compound & system & functional & remark & log₁₀ k (T = 200 °C, k in s⁻¹) & log₁₀ k (T = 300 °C, k in s⁻¹) & log₁₀ k (T = 400 °C, k in s⁻¹) \\
\hline
inward migration of fluorine at the stepped (211) surface of rhodium & 1.4 F atoms per nm², from the lowest-energy adsorption site to the lowest-energy subsurface site at depth ≤ 2.15 Å & BEEF-vdW + harmonic transition-state theory on rescaled rev-vdW-DF2 geometries and vibrations & not checked against measurements; the saddle leads to a state with a displaced host atom & -30.2 & -22.8 & -17.6 \\